Calculated properties

At the r²SCAN level, the (01-12) surface of V4N (space group P3121) shows a surface energy σ of 2.48 J/m2.

According to r²SCAN, Zr6In2N (111) (space group Fm-3m) has a surface energy σ of 1.54 J/m2.

According to r²SCAN, the (103) surface of MnFe5RhPt (space group P4mm) has a surface energy σ of 2.23 J/m2.

At the r²SCAN level, ordered In0.8Ga0.2N (510) (space group Cmc21) shows a surface energy σ of 1.50 J/m2.